Si adatom on Mo/Si-terminated A15 Mo3Si(211), unreconstructed, termination with the lowest surface energy | r²SCAN + transition-state theory with r²SCAN vibrations (remark: this method missed its lab check on pure metals' adatoms; a lower path may exist; this ideal face wouldn't be stable in equilibrium) | log10[D$_d$ (cm²/s)] along [01-1] at T = 300 °C: -15.6
surface-bound SiH$_2$SiH$_2$ on silicon-terminated TaSi$_2$(10-12) | rev-vdW-DF2 (remark: an adsorbate has partly split) | minimum Si-Si bond length between adsorbate and surface: 2.35 Å | smallest bond length between Si of the adsorbate and Ta of the surface: 2.61 Å | smallest bond length between H of the adsorbate and Ta of the surface: 1.91 Å | largest Si-H bond length inside the adsorbate: 1.75 Å | r(Si–Si) within the adsorbate: 2.85 Å
Si0.5Ge0.5(100)-(2×1), with one H on each dimer atom, then modified (added HCl: 2.4 per nm²), recoil ejection of SiCl3 from the surface, kick along the outward normal to the group SiCl3 as a whole, which has 1 Si-Ge bond to the surface and whose Si lies 1.08 Å below the highest atom, 1.22 nm² cell at 0 K, one trajectory after a recoil of 3.928 eV | r²SCAN molecular dynamics | maximum restoring force on SiCl$_3$: 1.88 eV/Å | vertical displacement of SiCl$_3$ at maximum force: 0.760 Å | outgoing polar angle θ$_{out}$ of SiCl$_3$ at the point of escape: 31 deg | E$_{trans}$,∥(SiCl$_3$) on clearing the surface: 0.05 eV | ro-vibrational KE of SiCl$_3$ upon detachment from the surface: 0.07 eV | substrate kinetic energy as SiCl$_3$ escapes from the surface: 0.48 eV
amorphous ternary oxide containing indium and gallium in a mole ratio of 3 to 1, O vacancy (charge +1; the missing O was bonded to 1 In and 2 Ga; nearest metals Ga at 1.7 Å, In at 2.1 Å, Ga at 2.1 Å, Ga at 3.2 Å and In at 3.2 Å) | HSE06 (remark: not checked against measurements; a learned potential made the glass) | ΔE vs. the mean of the q+1 and q−1 charge states (state q never stable if ΔE > 0): 0.60 eV
gaseous HfMe2, name: dimethylhafnium | B2GP-PLYP-D3(BJ)//ωB97X-D3(BJ) (remark: the spin-orbit correction may lower a closed shell slightly too much) | electronic energy of the triplet state with respect to the singlet state: 0.46 eV
YPdIn (P-62m, hexagonal), geometry optimized at the r²SCAN level | HSE06 | Sharvin conductance per unit area through the (0001) plane: 0.582 ×10¹⁵ S/m² | Sharvin conductance per unit area through the (10-10) plane: 0.308 ×10¹⁵ S/m² | Sharvin conductance per unit area through the (11-20) plane: 0.314 ×10¹⁵ S/m² | Sharvin conductance per unit area through the (10-11) plane: 0.565 ×10¹⁵ S/m²
gaseous SnCl(NMe2)2⁺, singlet, cation of: chlorobis(dimethylamido)tin | r²SCAN-D4//ωB97X-D3(BJ) (remark: a ground state's spin is unsure) | electronic energy of the triplet state with respect to the singlet state: -0.31 eV
Mo(110), with half a layer of O in threefold hollows (2×1), C atom (bonded to 2 H and 2 C; 1.9 Å above the adsorbate-free surface's top heavy atom) of intact adsorbed 3-hexyne, coverage 0.89 per nm² | RPBE ΔSCF on r²SCAN+rVV10 geometries (remark: its lab check passed, but had no case like this; a bond of the surface opens) | C 1s core-electron binding energy (CEBE) from E$_F$ on a scale anchored to one measured line: 284.40 eV